Simulation summary

We ran DFT-r2SCAN on CsCl-type NiAl with a Σ33 (714)[11-2] symmetric tilt grain boundary (remark: not checked against measurements) and found that its grain boundary energy is 1.336 J/m² and its excess volume per unit area is 0.35 Å.
When a free-standing (011) film of 8 cation layers cut from polar orthorhombic (Pca21) HfO2 (polar axis c, bare, faces named by its polarization as cut) is calculated with r2SCAN+rVV10 (remark: not checked against measurements; the film left that phase as it relaxed, and what it became depends on the search), the average M–O_3c bond length on the negative polar face is 2.14 Å and the Bader charge averaged over O atoms bound to 3 cations on the face with negative polarization charge is -1.31 e.
We ran BEEF-vdW on rescaled rev-vdW-DF2 geometries on the Si-terminated TaSi2(10-12) surface with one Si atom at 1.9 Å depth replaced by Ti (remark: the same calculation in rev-vdW-DF2 missed its lab check on pure metals) and found that its substitutional energy of Ti at the Si site (μ_Ti and μ_Si from the pure solids) is 1.03 eV and its energy of segregation from the corresponding site 4.2 Å deep to this site (negative if favorable) is 0.05 eV.
We ran r2SCAN+rVV10//rev-vdW-DF2 on the elementary step CH2CH* + O* → CH2C* + OH* on Pt(111) (remark: the same calculation in rev-vdW-DF2 missed its lab check) and found that its ETS − EIS, with the reactants adsorbed separately as the initial state is 1.49 eV.
We ran ωB97M(2)//PBE0-D3(BJ) on the gas-phase reaction TeH(NEtMe) → TeH2 + MeN=CHMe (remark: not checked against measurements) and found that its reaction enthalpy at 298 K is 24.3 kJ mol⁻¹.
When the gas-phase addition MoO2Br2 + NH3 → MoO(NH2)(OH)Br2 is calculated with PW6B95-D3(BJ)//ωB97X-D3(BJ) (remark: not checked against measurements), the activation enthalpy at 298 K relative to the separated reactants on the singlet surface is 96.4 kJ mol⁻¹.
We ran rev-vdW-DF2//r2SCAN+rVV10 on the reaction O-H* + AlMe2(OiPr) → O-AlMe2* + iPrOH (first ligand exchange) on OH-terminated α-cristobalite SiO2(101) with 4.9 OH nm⁻² as single silanols (A_cell = 1.63 nm²) (remark: r2SCAN+rVV10 missed its lab check on barriers) and found that its E(TS) − E(adsorbed reactants) is 0.19 eV, its saddle-point energy relative to the reactant asymptote is -1.27 eV, its Ea,rev (from adsorbed products) is 0.71 eV and its overall Ea (max. rise from any state to a later state, incl. desorption) is 1.27 eV.
When an Ag-on-Ta substitution in TaN (tantalum nitride) (P-6m2, #187) is calculated with DFT-r2SCAN (remark: not checked against measurements), the E_sol(Ag), μ_Ag = E_bulk(Ag), μ_Ta = E_bulk(Ta) is 5.36 eV.
We ran DFT-HSE06 on Ca-substituted m-phase ZrO2 (P21/c) with a Ca cation fraction of 6.25% and a compensating O-vacancy fraction of 3.12% (cell and ions relaxed to zero stress, single Zr30Ca2O62 SQS cell) (remark: not checked against measurements) and found that its smallest pseudocubic lattice constant is 5.173 Å, its intermediate pseudocubic lattice constant is 5.185 Å and its longest edge of the pseudocubic cell is 5.340 Å.
When a Ga atom (bonded to 4 O; 3.92 Å from the defect) at an O vacancy (charge +2; the missing O was bonded to 3 In; nearest metals In at 2.3 Å, In at 2.5 Å, In at 3.0 Å, In at 3.2 Å and In at 3.5 Å) in amorphous In-Ga-Zn oxide (In:Ga:Zn = 10:1:1) is calculated with DFT-r2SCAN (remark: not checked against measurements; a learned potential made the glass; without the cell's charged background, about 0.2 eV higher per unit of positive charge; with the core hole its sign may differ), the initial-state Ga 1s core-level binding energy shift relative to the Ga average in the defect-free film is 0.40 eV and the change in the atom's initial-state Ga 1s binding energy on introducing the defect is 0.09 eV.
When a C atom (bonded to 2 H and 2 C; one of 2 alike) of intact adsorbed BuSH on bare Mo(110) (coverage 0.89 per nm²) is calculated with r2SCAN on r2SCAN+rVV10 geometries (remark: at best metastable, as a reacted form is lower), the ground-state partial charge on C from Bader analysis is 0.07 e and the highest minus lowest initial-state C 1s core-level shift (CLS) among like atoms is 0.33 eV.
We ran DFT-PBEsol on the (32-52) twin boundary of hexagonal close-packed Ru (remark: the same calculation in r2SCAN missed its lab check) and found that its grain boundary energy is 2.175 J/m².
When the gas-phase reaction Bi(OH) → Bi + OH is calculated with CCSD(T)//PBE0-D3(BJ) (remark: not checked against measurements), the BDE at 298 K is 255.8 kJ mol⁻¹.
When the reaction SiH(NMe2)3 → Si(NMe2)3* + H* (SiH(NMe2)3 = tris(dimethylamino)silane) at a full inhibitor layer of (dimethylamino)trimethylsilane (bound by SiMe3(NMe2) → SiC5H14N* + ½ H2; 2.0 per nm²) on clean W(110) surface (1.48 nm² supercell, gas pressure 10 Pa) is calculated with transition-state theory on optB88-vdW//r2SCAN+rVV10 (remark: not checked against measurements; a product has no bond to the surface, and might desorb; from a constrained structure, not a true saddle; other bonds change too; with estimated vibrations), the log10 of the net rate per site in s⁻¹ at 150 °C, ignoring competing reactions is -16.1, the log10 of the net rate per site in s⁻¹ at 250 °C, ignoring competing reactions is -13.8 and the log10 of the net rate per site in s⁻¹ at 350 °C, ignoring competing reactions is -12.2.
We ran a collision-limit estimate on ωB97M(2)//PBE0-D3(BJ) on the gas-phase reaction TeI → Te + I (remark: not checked against measurements; spin-orbit coupling is treated only roughly) and found that its maximum possible log10 k∞ at 200 °C, k∞ in s⁻¹ is -5.1, its maximum possible log10 k∞ at 300 °C, k∞ in s⁻¹ is -1.7 and its maximum possible log10 k∞ at 400 °C, k∞ in s⁻¹ is 0.7.
We ran r2SCAN+rVV10 on wz-AlN with a cation-site La concentration of 8.33% (ε = +1% (biaxial), (0001) film, Al44La4N48 SQS supercell, collective wurtzite-to-wurtzite inversion via the layered-hexagonal geometry) (remark: not checked against measurements) and found that its ferroelectric switching energy barrier is 383.8 meV per formula unit, its energy of the switched state referenced to the as-built state, dopants staying on the same sites is 1.1 meV per formula unit and its ferroelectric polarization Ps along c, half of the total reversal 2P_s is 122.6 μC/cm2.
When the gas-phase silylation MoCl5 + SiH2Cl2 → Mo(SiHCl2)Cl4 + HCl is calculated with CCSD(T)//ωB97X-D3(BJ) (remark: not checked against measurements), the enthalpy of reaction at 298 K is 29.3 kJ mol⁻¹.
We ran DFT-r2SCAN on an In atom (neighbours O at 2.05, 2.06, 2.08 and 2.08 Å; nearest metal Zn at 3.00 Å; 2.4 Å from the defect) at an O vacancy (charge +2; the missing O was bonded to 1 In and 2 Zn; nearest metals Zn at 1.9 Å, Zn at 2.3 Å, In at 2.4 Å, Zn at 3.3 Å and In at 3.3 Å) in a-InGaZnO4 model prepared by cooling at 270 K/ps (remark: not checked against measurements; a learned potential made the glass; without the cell's charged background, about 0.2 eV higher per unit of positive charge; with the core hole its sign may differ) and found that its initial-state In 1s core-level binding energy shift relative to the In average in the defect-free film is 0.79 eV and its change in the atom's initial-state In 1s binding energy on introducing the defect is 0.81 eV.
When the band of the O-H stretch of OH bonded to two Al (the higher in wavenumber of 2 such; 3 modes per cell) at the reacting site before the step O-H* + HfI4 → O-HfI3* + HI on hydroxyl-terminated α-Al2O3(0001) (15.3 μ-OH/nm²) (1.4 nm² per periodic cell) is calculated with rev-vdW-DF2, the ⟨d⟩ of the stretching bonds is 0.968 Å.
We ran r2SCAN on r2SCAN+rVV10 geometries on a surface As atom (bonded to 3 Ga, and to Ga of the adsorbate; 0.2 Å below the adsorbate-free surface's top heavy atom) beside reacted GaMe3 (split into C2H6Ga (on As) and CH3 (on Ga)) on clean GaAs(110) (surface coverage 0.74 nm⁻²) (remark: other products may be lower) and found that its ground-state partial charge on As from Bader analysis is -0.78 e and its Bader charge on core-ionised As, counting the hole's positive charge is -0.80 e.
When an As-on-Al substitution in zinc-blende AlSb is calculated with r2SCAN+rVV10 with HSE06 band edges (remark: such peaks were too low in GaN), the emission maximum assuming radiative electron capture by a center of charge +1 is 0.94 eV.
When the reaction CH3N* → CH3* + N* on Si-terminated ZrSi2(021) (axes c < a < b) is calculated with rev-vdW-DF2 (remark: not checked against measurements), the reaction energy E_rxn, non-interacting separate adsorbates is -0.60 eV.
When InP (F-43m) with O on 3.12% of the P sites (6.1×10²⁰ cm⁻³) (periodic array of neutral dopants, at the undoped r2SCAN+rVV10 lattice, no spin-orbit coupling) is calculated with TASK on r2SCAN geometries (remark: not checked against measurements; its carriers are neither clearly free nor bound), the magnetic moment per impurity atom is 0.92 μB, the magnetic moment of the oxygen atom is -0.04 μB and the magnetic moment on the atoms neighboring O is 0.12 μB.
When the reaction [C4H9O3P]H* + Mo(NtBu)2(NMe2)2 → [C4H9O3P]Mo(NtBu)2(NMe2)* + HNMe2 (Mo(NtBu)2(NMe2)2 = bis(tert-butylimido)bis(dimethylamido)molybdenum) at a full inhibitor layer of butylphosphonic acid (bound by BuPO3H2 → PC4H10O3* + ½ H2; 5.6 per nm²) on clean TiN(100) (in-plane cell area 1.78 nm²) is calculated with rev-vdW-DF2//r2SCAN+rVV10 (remark: not checked against measurements; from a constrained structure, not a true saddle), the ΔE‡ relative to the separated reactants is 9.08 eV.